| Formula | Symmetry | Case | Method | Result |
|---|---|---|---|---|
| tetragonal AgAl3 intermetallic | I4/mmm | - | WC | density of states N(E) averaged over approximately EF ± 0.2 eV 0.327 states/eV per atom; Fermi-surface average of vF 13.40 10⁵ m/s |
| A15 Nb3Pt | Pm-3n | +1% uniaxial strain along [110] | DFT (PBEsol) | density of states N(E) averaged over approximately EF ± 0.2 eV 1.211 states/eV per atom; E(ε) − E(0) 1.003 meV/atom; uniaxial normal stress (compression negative) 2.080 GPa |
| hexagonal ZrMoN2 (zirconium molybdenum nitride) | P-6m2 | - | r2SCAN meta-GGA | density of states N(E) averaged over approximately EF ± 0.2 eV 0.428 states/eV per atom; Fermi-surface average of vF 2.742 10⁵ m/s |
| tetragonal ScCoGa5 intermetallic | P4/mmm | - | DFT (PBE) | density of states N(E) averaged over approximately EF ± 0.2 eV 0.304 states/eV per atom |
| rhombohedral Cd2Li2NP | R3m | using the Li2Mg2NP cell parameters | PBE+D3(BJ) | density of states N(E) averaged over approximately EF ± 0.2 eV 0.043 states/eV per atom |
| B2 MgAu | Pm-3m | - | r2SCAN meta-GGA | density of states N(E) averaged over approximately EF ± 0.2 eV 0.258 states/eV per atom; Fermi-surface average of vF 13.66 10⁵ m/s; Hill-averaged shear modulus GH 33.67 GPa; VRH Young's modulus 90.13 GPa; elastic tensor component C11 113.4 GPa; elastic tensor component C12 82.80 GPa |
| PbFeO2 | P4/mmm | - | revPBE | density of states N(E) averaged over approximately EF ± 0.2 eV 0.551 states/eV per atom; Fermi-surface average of vF 3.037 10⁵ m/s; DOS spin polarization near EF -73.31 %; largest on-site spin moment 2.755 μ_B |
| monoclinic CoPt2NiSi4 (cobalt platinum nickel silicide) | Pm | -1% [001] uniaxial strain | DFT (PBE) | density of states N(E) averaged over approximately EF ± 0.2 eV 0.271 states/eV per atom; E(ε) − E(0) 0.884 meV/atom; uniaxial normal stress (compression negative) -2.004 GPa |